DFT results

Task: estimate the DFT-PBEsol result for the BiCuBaAs(1 0 0) surface (space group No. 129) (4.4-Å-thick slab) (remark: doubtful).
Answer: mean density of states in a window of roughly ±0.2 eV centred on E_F 0.406 states/eV per atom

Task: estimate the DFT-r2SCAN result for the NbTiSc₂Ge₂(0 0 1) surface (space group No. 115) (22.0-Å-thick slab).
Answer: mean density of states in a window of roughly ±0.2 eV centred on E_F 0.655 states/eV per atom

Q: What does BEEF-vdW give for the Rh₄TiMg₃(112̄0) surface (space group No. 166) (10.9-Å-thick slab)?
A: The mean density of states in a window of roughly ±0.2 eV centred on E_F is 0.485 states/eV per atom.

Task: estimate the DFT-r2SCAN result for the (110) surface of Heusler NbNi2Ga (space group Fm-3m) (6.3 Å film).
Answer: mean density of states in a window of roughly ±0.2 eV centred on E_F 0.857 states/eV per atom

Q: What does DFT-HSE06 give for Ni₃Pt₂Co (space group No. 8)?
A: The mean density of states in a window of roughly ±0.2 eV centred on E_F is 0.223 states/eV per atom, the spin polarisation near the Fermi level is -1.51 % and the maximum local spin moment is 2.218 μB.

Q: What does DFT-r2SCAN give for the NiCo₃(112̄0) surface (space group No. 166) (7.3-Å-thick slab)?
A: The mean density of states in a window of roughly ±0.2 eV centred on E_F is 0.887 states/eV per atom, the spin polarisation near the Fermi level is -64.18 % and the maximum local spin moment is 2.077 μB.

Task: estimate the DFT-r2SCAN result for the CuPt(1 1 0) surface (space group No. 26) (7.9-Å-thick slab).
Answer: mean density of states in a window of roughly ±0.2 eV centred on E_F 0.787 states/eV per atom

Q: What does DFT-r2SCAN give for the (101) surface of Zr5Ga3 (space group I4/mcm) (4.8 Å film)?
A: The mean density of states in a window of roughly ±0.2 eV centred on E_F is 0.959 states/eV per atom.

Q: What does DFT-r2SCAN give for the (100) surface of Hf2Co2Au (space group P4/mbm) (6.9 Å film) (remark: doubtful)?
A: The mean density of states in a window of roughly ±0.2 eV centred on E_F is 0.841 states/eV per atom.

Task: estimate the vdW-DF-C09 result for HfTi3C2N2 (space group P4mm).
Answer: mean density of states in a window of roughly ±0.2 eV centred on E_F 0.278 states/eV per atom

Q: What does DFT-HSE06 give for MoWNb (space group No. 12)?
A: The mean density of states in a window of roughly ±0.2 eV centred on E_F is 0.406 states/eV per atom.

Task: estimate the BEEF-vdW result for a (100) film of MgPtIn (about 14 Å thick).
Answer: mean density of states in a window of roughly ±0.2 eV centred on E_F 0.276 states/eV per atom

Task: estimate the TM result for a sheet of In₂Sb₂Se₃Te₃ (space group No. 1) (thickness of 2 layers).
Answer: mean density of states in a window of roughly ±0.2 eV centred on E_F 0.268 states/eV per atom

Q: What does r2SCAN+rVV10 give for ZnCuTe₂ (space group No. 156)?
A: The mean density of states in a window of roughly ±0.2 eV centred on E_F is 0.478 states/eV per atom and the mean Fermi speed is 4.772 10⁵ m/s.

Task: estimate the DFT (LDA) result for the GaCoRuZr(1 1 0) surface (space group No. 216) (4.3-Å-thick slab).
Answer: mean density of states in a window of roughly ±0.2 eV centred on E_F 0.977 states/eV per atom

Q: What does MS0 give for a (11-20) film of AlGaZn₂Zr₂ (thickness ~8 Å, Sn replacing the outermost Al atoms)?
A: The mean density of states in a window of roughly ±0.2 eV centred on E_F is 0.506 states/eV per atom.

Task: estimate the DFT-PBEsol result for the Au₅Ta(1 1 0) surface (space group No. 123) (6.2-Å-thick slab).
Answer: mean density of states in a window of roughly ±0.2 eV centred on E_F 0.569 states/eV per atom

Task: estimate the DFT-r2SCAN result for the Hf₃Sc₂N₄(101̄0) surface (space group No. 164) (11.0-Å-thick slab).
Answer: mean density of states in a window of roughly ±0.2 eV centred on E_F 0.410 states/eV per atom

Task: estimate the r2SCAN+SOC result for the GaLa₂Te(0 0 1) surface (space group No. 63) (17.4-Å-thick slab).
Answer: mean density of states in a window of roughly ±0.2 eV centred on E_F 0.693 states/eV per atom

Task: estimate the DFT-PBEsol result for the (100) surface of SrAu2Sn2 (space group P21/m) (9.5 Å film) (remark: doubtful).
Answer: mean density of states in a window of roughly ±0.2 eV centred on E_F 0.522 states/eV per atom

Q: What does DFT-HSE06 give for the Al₂Ga₃Y(112̄0) surface (space group No. 164) (4.5-Å-thick slab) (remark: doubtful)?
A: The mean density of states in a window of roughly ±0.2 eV centred on E_F is 0.516 states/eV per atom.

Task: estimate the DFT-HSE06 result for the CuNi₃Ca₂Si₂(112̄0) surface (space group No. 156) (7.9-Å-thick slab) (remark: doubtful).
Answer: mean density of states in a window of roughly ±0.2 eV centred on E_F 0.463 states/eV per atom

Task: estimate the DFT-PBEsol result for the TiLaGe(1 0 0) surface (space group No. 129) (10.3-Å-thick slab).
Answer: mean density of states in a window of roughly ±0.2 eV centred on E_F 1.115 states/eV per atom, spin polarisation near the Fermi level -7.48 % and maximum local spin moment 0.444 μB

Task: estimate the BEEF-vdW result for the In₅P₃As₂(112̄0) surface (space group No. 166) (7.8-Å-thick slab) (remark: doubtful).
Answer: mean density of states in a window of roughly ±0.2 eV centred on E_F 0.378 states/eV per atom